With DFT (r2SCAN), we obtain for Mn2RuIr3(103) surface (P4/mmm) an E_surf of 2.40 J/m^2.
Calculations on Ni11CuB12(100) surface (Cm) (ISPIN = 1) with DFT (r2SCAN) yield an E_surf of 1.73 J/m^2.
With DFT (r2SCAN), we obtain for the (111) surface of URh6Sn (P4/mmm) an E_surf of 1.93 J/m^2.
With DFT (r2SCAN), we obtain for Ti3N2F2(0001) surface (R-3m) an E_surf of 0.04 J/m^2.
With DFT (r2SCAN), we obtain for EuZr3C2N2(0001) surface (R-3m) an E_surf of 1.78 J/m^2.
Calculations on Lu2IrAl3(11-20) surface (P63/mmc) with DFT (r2SCAN) yield an E_surf of 1.64 J/m^2.
Calculations on TaNb11Si11B(110) surface (Cm) with DFT (r2SCAN) yield an E_surf of 1.63 J/m^2.
With r2SCAN+rVV10, we obtain for Zr6SiBr12(13-41) surface (R-3) (remark: perhaps lowered by a distortion) an E_surf of 0.33 J/m^2.
Calculations on LiSn2Te3(103) surface (Immm) with r2SCAN+rVV10 yield an E_surf of 0.33 J/m^2.
With DFT (r2SCAN), we obtain for monoclinic LiBO2(10-2) surface an E_surf of 0.39 J/m^2.
With DFT (r2SCAN), we obtain for V5Mn2Ru(111) surface (P4/mmm) an E_surf of 2.76 J/m^2.
With DFT (r2SCAN), we obtain for Ca3Sn2Te4(10-14) surface (R-3m) an E_surf of 0.47 J/m^2.
Calculations on the (21-30) surface of MnAuSe2 (P63/mmc) with DFT (r2SCAN) yield an E_surf of 0.37 J/m^2.
With DFT (r2SCAN), we obtain for Mg3Ga2Te4O18(0001) surface (R32) an E_surf of 0.95 J/m^2.
Calculations on HfRe(211) surface (Pm-3m) with DFT (r2SCAN) yield an E_surf of 2.98 J/m^2.
With DFT (r2SCAN), we obtain for ReAu5Bi3Sb3As6(10-11) surface (P-3) an E_surf of 0.37 J/m^2.
With r2SCAN+rVV10, we obtain for Th5Ag2Sb(110) surface (I4/mcm) an E_surf of 1.35 J/m^2.
With DFT (r2SCAN), we obtain for NiP(311) surface (Cmc21) (ISPIN = 1) an E_surf of 1.10 J/m^2.
Calculations on Sb2TeSe3(101) surface (P21/m) with r2SCAN+rVV10 yield an E_surf of 0.20 J/m^2.
With r2SCAN+rVV10, we obtain for Ca4Sb2Te(211) surface (I-42d) an E_surf of 0.80 J/m^2.
With DFT (r2SCAN), we obtain for SrAl2ThO6(102) surface (P4/mmm) an E_surf of 1.62 J/m^2.
With r2SCAN+rVV10, we obtain for Ga15BiSb16(110) surface (I-43m) an E_surf of 0.55 J/m^2.
Calculations on SrCa2Ni3Ir3(201) surface (P2) (ISPIN = 1) with DFT (r2SCAN) yield an E_surf of 1.46 J/m^2.
Calculations on the (110) surface of In7Cl9 (Pa-3) with r2SCAN+rVV10 yield an E_surf of 0.26 J/m^2.
Calculations on AgCu2VO4(10-1) surface (C2/c) with DFT (r2SCAN) yield an E_surf of 0.40 J/m^2.
With DFT (r2SCAN), we obtain for Zr3AlSi5(110) surface (Cmcm) an E_surf of 1.78 J/m^2.
Calculations on the (010) surface of BaSrNiCu2 (Cmcm) (no spin) with DFT (r2SCAN) yield an E_surf of 0.19 J/m^2.
With DFT (r2SCAN), we obtain for Na2BiNbO6(0001) surface (R3) an E_surf of 0.41 J/m^2.
Calculations on the (111) surface of LiNiSb (F-43m) (no spin) with r2SCAN+rVV10 yield an E_surf of 1.05 J/m^2.
With DFT (r2SCAN), we obtain for the (20-1) surface of V32N3 (P2/m) an E_surf of 2.85 J/m^2.
With DFT (r2SCAN), we obtain for the (110) surface of MgBe2(PO4)2 (P21/c) an E_surf of 0.62 J/m^2.
Calculations on the (100) surface of Cu2NiAl (Pmma) (no spin) with DFT (r2SCAN) yield an E_surf of 1.79 J/m^2.